Calculated properties

crystal & symmetry & system & functional & remark & result \\
\hline
BiRuLa$_2$O$_6$ (bismuth ruthenium lanthanum oxide) & R3, no. 146 & at 2.5 GPa & DFT-PBE & doubtful: the cells may differ in a second way, such as a distortion that only some of them made, so their differences needn't come from the stated change & relative volume variation -4.337 % \\
MoSTe & - & sheet, +2% uniaxial strain along a shortest lattice vector, other dimensions held & PET-MAD-S 1.6 (machine-learned potential) & - & E$_{strained}$ − E$_{unstrained}$ 4.197 meV per atom; 2D uniaxial stress σ (positive in tension) 1.976 N/m \\
WO3 & Pm-3m & -0.5% biaxial strain in the (001) plane & DFT-PBEsol & doubtful & frequency of the lowest Γ-point optical mode (negative values denote imaginary frequencies) -306.1 cm⁻¹ \\
LaLuO3 & C2/m & - & DFT-r2SCAN & - & effective mass of electrons 1.25 m_0 \\